Au2GeS2Se2Sr (P21212), P21212 order with 54% unlike pairs / r2SCAN meta-GGA (remark: doubtful: the cells may differ in a second way, such as a distortion that only some of them made, so their differences needn't come from the stated change) / E − E(C2 ordering) -5.562 meV per atom
Sr3PbCu2O6 (strontium lead copper oxide) (P-1), P-1 order with 39% unlike pairs / DFT (PBEsol) / E − E(C2 ordering) 3.644 meV per atom
Zn2Si2PSb2As (P1), P1 order with 67% unlike pairs / HSE06 hybrid DFT / E − E(C2 ordering) -24.65 meV per atom
HfTi2Si3 (hafnium titanium silicide) (C2/c) / MS-PBEl (remark: doubtful: it includes the strain energy of another functional's geometry) / E − E(C2 ordering) 0.710 meV per atom
AsB5P2Sb2 (P1), P1 order with 56% unlike pairs / HSE06 hybrid DFT / E − E(C2 ordering) 6.983 meV per atom
As2O2S (P1), P1 order with 56% unlike pairs / SevenNet-l3i5+D3(BJ) (machine-learned potential) / E − E(C2 ordering) -13.69 meV per atom
ordered CuGaS0.5Te1.5 (P1), P1 order with 50% unlike pairs / MACE-MPA-0 (machine-learned potential) / E − E(C2 ordering) 0.000 meV per atom
YInCl6 (C2/c) / DFT-LDA (remark: doubtful: it includes the strain energy of another functional's geometry) / E − E(C2 ordering) -8.131 meV per atom
ordered Hf0.5Zr0.5Ta0.5Nb0.5Sn (Aem2) / BLYP (remark: doubtful: it includes the strain energy of another functional's geometry) / E − E(C2 ordering) -0.101 meV per atom
ordered Zr0.5Ti0.5N (C2/m) / RPA@r2SCAN / E − E(C2 ordering) -2.651 meV per atom
ordered HfTe0.25Se0.75 (P1) / MS-B86bl (remark: doubtful: it includes the strain energy of another functional's geometry) / E − E(C2 ordering) -7.147 meV per atom